DFT results

C10H11FeN4O3S (space group P-1) / r2SCAN+rVV10 / average volume per atom 10.3 Å^3/atom